DFT results

## Rb$_3$VO$_3$Se (P2$_1$/m, No. 11)
r2SCAN results
CBM effective mass: 5.40 mₑ

## GdY15O24 (C2)
r2SCAN results
fully spin-polarised energy range at the top of the valence band: 0.10 eV
CBM offset between the two spin channels: 0.03 eV

## Zr$_2$ZnGa$_3$ (R$\bar{3}$m, No. 166)
r2SCAN results
ρλ product along the least favorable axis: 19.7 ×10⁻¹⁶ Ω m²
transport spin polarization P$_t$: 9 %

## CsVO$_2$(NO$_3$)$_2$ (P2$_1$2$_1$2$_1$, No. 19)
r2SCAN results
CBM effective mass: 2.50 mₑ

## MgRhAuZn (F$\bar{4}$3m, No. 216)
r2SCAN results
real permittivity ε′ at 633 nm: -6.4
imaginary dielectric function ε$_2$(633 nm): 12

## Na$_2$IrF$_6$ (P4$_2$/mnm, No. 136)
r2SCAN results
hole eff. mass (ab plane): 8.8 mₑ

## AgMnInCl6 (P4_2nm)
r2SCAN+U results
calculated band gap: 2.12 eV

## Y6P2Se3S (C2/m)
r2SCAN results
average Bader volume of Y: 15.6 Å^3
average Bader volume of P: 30.3 Å^3
average Bader volume of Se: 32.0 Å^3
average Bader volume of S: 27.8 Å^3

## CsOsTeO6 (Imma)
HSE06 results
calculated band gap: 1.86 eV

## La$_2$Se$_3$ (Pnma, No. 62)
r2SCAN+rVV10 results
energy above the hull (EAH): 0.0 meV/atom
crystal binding energy relative to isolated atoms: 5.67 eV atom⁻¹
calculated density: 6.10 g/cm3
measured: La2Se3 (I-43d): cohesive energy 5.11 eV per atom (heats of formation); La2Se3 (cubic, I-43d): density 6.15 g/cm³ (theoretical density)

## WCrMnGa (F$\bar{4}$3m, No. 216)
r2SCAN results
Im ε$_{inter}$ at ħω = 3 eV: 37
Im ε$_{inter}$ at ħω = 5 eV: 12

## L21 SmAg2In
r2SCAN results
unscreened Drude plasma frequency ħω_p: 4.65 eV
lowest plasmon energy: 11.71 eV
solar-weighted absorptance of an optically thick sample: 45 %
daylight transmittance of a 10 nm film: 24 %
absorptive part ε$_2$ of the interband dielectric function averaged from 800 to 2500 nm: 22

## BaRhIrCu (R3m, No. 160)
r2SCAN results
unscreened Drude plasma frequency ħω_p: 4.01 eV
smallest principal value of unscreened ħω_p: 1.49 eV
lowest plasmon energy: 9.34 eV
solar-weighted absorptance of an optically thick sample: 49 %
daylight transmittance of a 10 nm film: 28 %
width of the energy range where the principal components of Re ε differ in sign: 0.28 eV

## MnAu$_3$Zn$_4$ (I4/mmm, No. 139)
r2SCAN results
remark: elastically unstable
stiffness matrix element C$_{11}$: 187 GPa
stiffness matrix element C$_{12}$: 57.4 GPa
stiffness matrix element C$_{13}$: 107 GPa
stiffness matrix element C$_{33}$: 151 GPa
stiffness matrix element C$_{44}$: 54.2 GPa
stiffness matrix element C$_{66}$: -1.7 GPa

## GdPt2InSi (P4/nmm)
r2SCAN results
nearest-neighbour bond length d(Pt–Si): 2.31 Å
nearest-neighbour bond length d(Pt–In): 2.80 Å
nearest-neighbour bond length d(Gd–Pt): 3.16 Å

## SmCdGa (P$\bar{6}$2m, No. 189)
r2SCAN results
lightness (L*): 80
color coordinate a*: -3
CIE 1976 b* coordinate: -1
chroma C*: 3